First-principles data

Pt (Fm-3m, #225), C trapped at a vacancy, C at a site neighboring 5 Pt | DFT-r2SCAN (remark: not checked against measurements; run without spin, though r2SCAN would give the crystal moments) | binding energy of interstitial C to the vacancy (positive if they attract, without zero-point energy) 0.15 eV | binding energy of interstitial C to the vacancy (positive if they attract, with zero-point energy) 0.17 eV
TiSi2 (Fddd, #70), C trapped at a vacancy of Ti, C at a site neighboring 4 Si | r2SCAN+rVV10 on rescaled r2SCAN geometries (remark: not checked against measurements) | binding energy of interstitial C to the vacancy (positive if they attract, without zero-point energy) 0.61 eV | binding energy of interstitial C to the vacancy (positive if they attract, with zero-point energy from r2SCAN) 0.60 eV
Pd (Fm-3m, #225), C trapped at a vacancy, C at a site neighboring 5 Pd | r2SCAN+rVV10 on rescaled r2SCAN geometries (remark: not checked against measurements; run without spin, though r2SCAN would give the crystal moments; a site further from the vacancy may bind it more) | binding energy of interstitial C to the vacancy (positive if they attract, without zero-point energy) 0.05 eV | binding energy of interstitial C to the vacancy (positive if they attract, with zero-point energy from r2SCAN) 0.04 eV
AuAl2 (Fm-3m, #225), C trapped at a vacancy of Au, C at a site neighboring 6 Al | PBEsol on rescaled r2SCAN geometries (remark: not checked against measurements) | binding energy of interstitial C to the vacancy (positive if they attract, without zero-point energy) 2.49 eV | binding energy of interstitial C to the vacancy (positive if they attract, with zero-point energy from r2SCAN) 2.55 eV
Al3Sc (Pm-3m), C trapped at a vacancy of Al, C next to 3 Al and 2 Sc | DFT-r2SCAN (remark: not checked against measurements) | binding energy of interstitial C to the vacancy (positive if they attract, without zero-point energy) 0.11 eV | binding energy of interstitial C to the vacancy (positive if they attract, with zero-point energy) 0.11 eV
TiAl3 (I4/mmm), C trapped at a vacancy of Ti, C next to 4 Al and 1 Ti | r2SCAN+rVV10 on rescaled r2SCAN geometries (remark: not checked against measurements; a site further from the vacancy may bind it more) | binding energy of interstitial C to the vacancy (positive if they attract, without zero-point energy) -0.37 eV | binding energy of interstitial C to the vacancy (positive if they attract, with zero-point energy from r2SCAN) -0.36 eV
NiAl (Pm-3m, #221), C trapped at a vacancy of Al, C surrounded by 5 Ni and 1 Al, with matrix Ni pushed off the lattice sites | PBEsol on rescaled r2SCAN geometries (remark: not checked against measurements; the lone vacancy reconstructs, with one Ni atom moved from its own site to a site of Al) | binding energy of interstitial C to the vacancy (positive if they attract, without zero-point energy) 1.32 eV | binding energy of interstitial C to the vacancy (positive if they attract, with zero-point energy from r2SCAN) 1.32 eV
IrSi (Pnma), C trapped at a vacancy of Si, C next to 4 Ir | r2SCAN+rVV10 on rescaled r2SCAN geometries (remark: not checked against measurements) | binding energy of interstitial C to the vacancy (positive if they attract, without zero-point energy) 1.98 eV | binding energy of interstitial C to the vacancy (positive if they attract, with zero-point energy from r2SCAN) 2.00 eV
Ni3Al (Pm-3m, #221), C trapped at a vacancy of Al, C at a site neighboring 6 Ni | DFT-r2SCAN (remark: not checked against measurements; run without spin, though r2SCAN would give the crystal moments) | binding energy of interstitial C to the vacancy (positive if they attract, without zero-point energy) 0.19 eV | binding energy of interstitial C to the vacancy (positive if they attract, with zero-point energy) 0.19 eV
OsAl (Pm-3m, #221), C trapped at a vacancy of Al, C coordinated by 4 Os and 1 Al | PBEsol on rescaled r2SCAN geometries (remark: not checked against measurements; the lone vacancy reconstructs, with one Os atom moved from its own site to a site of Al) | binding energy of interstitial C to the vacancy (positive if they attract, without zero-point energy) 0.75 eV | binding energy of interstitial C to the vacancy (positive if they attract, with zero-point energy from r2SCAN) 0.77 eV
Cu (Fm-3m, #225), C trapped at a vacancy, C at a site neighboring 5 Cu | PBEsol on rescaled r2SCAN geometries (remark: not checked against measurements) | binding energy of interstitial C to the vacancy (positive if they attract, without zero-point energy) 0.17 eV | binding energy of interstitial C to the vacancy (positive if they attract, with zero-point energy from r2SCAN) 0.19 eV
V (Im-3m, #229), C trapped at a vacancy, C at a site neighboring 6 V | RPBE on rescaled r2SCAN geometries (remark: not checked against measurements; run without spin, though r2SCAN would give the crystal moments) | binding energy of interstitial C to the vacancy (positive if they attract, without zero-point energy) 0.33 eV | binding energy of interstitial C to the vacancy (positive if they attract, with zero-point energy from r2SCAN) 0.33 eV
TaN (P-6m2), C trapped at a vacancy of N, C next to 6 Ta | r2SCAN+rVV10 on rescaled r2SCAN geometries (remark: not checked against measurements) | binding energy of interstitial C to the vacancy (positive if they attract, without zero-point energy) 9.73 eV | binding energy of interstitial C to the vacancy (positive if they attract, with zero-point energy from r2SCAN) 9.76 eV
CuAl2 (I4/mcm, #140), C trapped at a vacancy of Cu, C at a site neighboring 5 Al | RPBE on rescaled r2SCAN geometries (remark: not checked against measurements) | binding energy of interstitial C to the vacancy (positive if they attract, without zero-point energy) 0.30 eV | binding energy of interstitial C to the vacancy (positive if they attract, with zero-point energy from r2SCAN) 0.30 eV
TiSi (Pnma), C trapped at a vacancy of Ti, C next to 2 Si and 3 Ti | DFT-r2SCAN (remark: not checked against measurements) | binding energy of interstitial C to the vacancy (positive if they attract, without zero-point energy) 0.50 eV | binding energy of interstitial C to the vacancy (positive if they attract, with zero-point energy) 0.50 eV
W (Im-3m, #229), C trapped at a vacancy, C at a site neighboring 5 W | PBEsol on rescaled r2SCAN geometries (remark: not checked against measurements) | binding energy of interstitial C to the vacancy (positive if they attract, without zero-point energy) 2.17 eV | binding energy of interstitial C to the vacancy (positive if they attract, with zero-point energy from r2SCAN) 2.20 eV
RuAl (Pm-3m, #221), C trapped at a vacancy of Ru, C coordinated by 2 Al and 3 Ru | DFT-r2SCAN (remark: not checked against measurements; a site further from the vacancy may bind it more) | binding energy of interstitial C to the vacancy (positive if they attract, without zero-point energy) 0.03 eV | binding energy of interstitial C to the vacancy (positive if they attract, with zero-point energy) 0.03 eV
Ni2Si (Pnma), C trapped at a vacancy of Si, C next to 6 Ni | DFT-r2SCAN (remark: not checked against measurements) | binding energy of interstitial C to the vacancy (positive if they attract, without zero-point energy) 1.41 eV | binding energy of interstitial C to the vacancy (positive if they attract, with zero-point energy) 1.45 eV
CoSi (P213), C trapped at a vacancy of Si, C next to 7 Co | DFT-r2SCAN (remark: not checked against measurements) | binding energy of interstitial C to the vacancy (positive if they attract, without zero-point energy) 3.09 eV | binding energy of interstitial C to the vacancy (positive if they attract, with zero-point energy) 3.16 eV